Simulation summary

crystal & space group & case & method & remark & Zr-91 spin-dipolar hyperfine constant A_dip (A∥ = A_iso + 2A_dip) [MHz] \\
\hline
monoclinic ZrO2 & P21/c & interstitial O, charge +1, spin 1/2, about C1 symmetry, nucleus: Zr with 8 O at 2.10 to 2.30 Å, 2.19 Å from the atom with the most spin & DD-PBE0 on HSE06 geometries & this charge is never the stable one; the isotropic part lacks core polarization & -0.26 \\
ordered Hf₀.₅Zr₀.₅O₂ & Pc & nitrogen at an interstitial site, polar orthorhombic phase, Hf and Zr in alternate (001) planes, charge +2, spin 1/2, about C1 symmetry, nucleus: Zr with 6 O at 2.06 to 2.25 Å and 1 N at 2.16 Å, 2.16 Å from the atom with the most spin & r2SCAN on HSE06 geometries & the isotropic part lacks core polarization; in a test radical the isotropic part was over 25% off the all-electron value & -0.46 \\